According to r2SCAN+rVV10, reconstructed SiO2 (α-cristobalite) (101) with NH2, after replacing 0.6 NH2 per nm² by F (1.63 nm² supercell) (remark: from a provisional projection; the surface is metastable, as it has a lower form) has a pre-modification mean ICOHP of the back bonds to O that survive, at surface Si that becomes bonded to 1 added F of -8.86 eV and a post-modification mean ICOHP of surviving back bonds to O at surface Si bonded to 1 added F of -9.16 eV.
According to PBEsol on r2SCAN+rVV10 geometries, a free-standing (-111) film of 6 cation layers cut from monoclinic (P21/c) HfO2 (with 2 H2O taken up on each face, doped with 2 N for O and 1 O vacancy per 44 Å² cell, dopants in the middle layers) (remark: not checked against measurements; sensitive to the arrangement of H) has an absolute change on doping in the vacuum-level difference between the two faces of 0.28 eV.
At the hybrid DFT (HSE06) level, N-doped amorphous Ga-Zn-O (one N_O, Ga:Zn = 2:1) (average over sites) (remark: a learned potential made the glass; not checked against measurements, and a related check on crystals missed; a single hole may be bound too weakly) shows a (+/0) thermodynamic transition level below the conduction band edge of 1.48 eV, a (0/-) thermodynamic transition level below the conduction band edge of 1.39 eV, a (+/0) thermodynamic transition level above the valence band edge of 1.60 eV and a (0/-) thermodynamic transition level above the valence band edge of 1.69 eV.
According to hybrid DFT (HSE06), interstitial W in MgZnSe2 (space group P-4m2) (an ordered alloy) (remark: a lower state may be missing; spin-orbit coupling matters here, and is left out; less sure for a partly filled d or f shell; the host's gap may be too narrow; this method missed its lab check) has a (3+/2+) thermodynamic transition level above the valence band edge of 1.02 eV, a (3+/2+) thermodynamic transition level below the conduction band edge of 1.92 eV, a (2+/+) thermodynamic transition level above the valence band edge of 1.84 eV, a (2+/+) thermodynamic transition level below the conduction band edge of 1.10 eV, a (+/0) thermodynamic transition level above the valence band edge of 2.67 eV and a (+/0) thermodynamic transition level below the conduction band edge of 0.27 eV.